Simulation summary

| compound | space group | theory | remark | result | expt. |
|---|---|---|---|---|---|
| ScBiO<sub>4</sub> | I4<sub>1</sub>md | r²SCAN+rVV10 | - | D<sub>calc</sub> 6.85 g cm⁻³; energy above the convex hull of competing phases 40 meV per atom; cohesive energy (E<sub>coh</sub>) 5.21 eV per atom | - |
| Li4ThGe2 | P42/mnm | r²SCAN | - | volume 19 A^3/atom | - |
| Cr<sub>4</sub>FeCuSe<sub>8</sub> | F-43m | HSE06 | - | calculated direct band gap 1.23 eV; calculated SOC-corrected band gap 0.50 eV | - |
| AgHg2GaSe2S2 | Cm | r²SCAN+rVV10 | - | D<sub>calc</sub> 6.71 g cm⁻³; energy above the convex hull of competing phases 99 meV per atom; cohesive energy (E<sub>coh</sub>) 2.74 eV per atom | - |
| SnO<sub>5</sub>S(011) | Pnma | r²SCAN | - | surface energy σ 0.4 J/m^2 | - |
| SnTi<sub>2</sub>PbO<sub>6</sub> | P4/mmm | MPB, on r²SCAN with the gap of HSE06 | the shortest wavelength that was tried | short-wavelength limit of anomalous group-velocity dispersion in a waveguide 674 nm | - |
| TiCrLaCaO<sub>6</sub> | Pc | r²SCAN | - | E<sub>f</sub> -3.3 eV per atom | - |
| Mg2Sn3O8 | P63mc | r²SCAN+U | - | four-phonon contribution to the total scattering rate of heat-carrying phonons at 300 K (BTE, r2SCAN+U) 3.0 %; Δκ<sub>lat</sub>/κ<sub>lat</sub> on full isotopic enrichment of every element (r2SCAN+U, 300 K) 2.19 % | - |
| antiperovskite InLa<sub>3</sub>O | Pm-3m | GGA-PBEsol | - | electrical resistivity of a square nanowire 8 nm wide at 300 K 33.4 uOhm cm | - |
| FeMn<sub>3</sub> | Immm | r²SCAN+rVV10 | - | volume 12 A^3/atom | - |
| Sn2SiSe6 | C2/c | AMSET without the carriers' screening of phonons (r²SCAN's bands fitted to HSE06's, with spin-orbit coupling) | - | POP share of the total hole scattering rate at 600 K (pure crystal) 91 %; AMSET peak σS² along the most favorable axis divided by σS² along the least favorable axis at equal p-type doping and 600 K 2.8; p-type PF_max (AMSET, best axis, 600 K) 2.6 μW/(cm K²); electrical conductivity σ computed with AMSET for 10¹⁹ cm⁻³ hole doping at 600 K 2 S/cm; AMSET carrier mobility at a p-type doping level of 10¹⁹ cm⁻³ and T = 600 K 1 cm²/Vs | - |
| wurtzite ZnO | - | B3LYP | - | magnetic moment 0.0 μ_B/atom | ZnO (P63mc): saturation moment per atom 0.0045 μB (298 K, defect-induced magnetism, 480 nm thick film, maximum versus thickness; bulk is diamagnetic, SQUID magnetometry) |